First-principles data

InZnCu (F-43m, No. 216) was studied in SG4, where its density of states within about 0.2 eV of the Fermi level equals 0.328 states/eV per atom and its mean Fermi velocity equals 12.86 10⁵ m/s. Within r2SCAN, AlPd2Nb (P4/mmm, No. 123) (pressure: 2 GPa) is found to have a density of states within about 0.2 eV of the Fermi level of 0.563 states/eV per atom and a mean Fermi velocity of 4.933 10⁵ m/s. Within PBEsol, TaZr2TiN4 (Pmm2) is found to have a density of states within about 0.2 eV of the Fermi level of 0.361 states/eV per atom, a shear modulus (Hill average) of 170.4 GPa, a Young's modulus (Hill average) of 428.6 GPa, a Poisson's ratio (Hill average) of 0.257, a longitudinal speed of sound in a polycrystal of 7.636 km/s and a transverse speed of sound in a polycrystal of 4.365 km/s. Within r2SCAN, Nb2Hf2CN3 (P4mm, No. 99) is found to have a density of states within about 0.2 eV of the Fermi level of 0.328 states/eV per atom. antiperovskite ZnNi3C ((001) plane strained biaxially by +1.6%) was studied in optB88-vdW, where its density of states within about 0.2 eV of the Fermi level equals 0.959 states/eV per atom, its energy relative to the unstrained cell equals 6.215 meV/atom and its mean in-plane stress, positive in tension equals 5.626 GPa. Fe3SnGe2 (P6/mmm, No. 191) (uniaxial [11-20] strain of -1.5%) was studied in BEEF-vdW, where its density of states within about 0.2 eV of the Fermi level equals 0.899 states/eV per atom, its spin polarisation near the Fermi level equals -20.35 %, its largest spin moment on one atom equals 1.759 μB, its energy relative to the unstrained cell equals 2.012 meV/atom and its uniaxial stress, positive in tension equals -2.705 GPa. Within r2SCAN, Mo4WNb2 (R3m, No. 160) is found to have a density of states within about 0.2 eV of the Fermi level of 0.454 states/eV per atom. Within r2SCAN+SOC, Mo3Ta2Ti (P4/mmm, No. 123) is found to have a density of states within about 0.2 eV of the Fermi level of 1.101 states/eV per atom.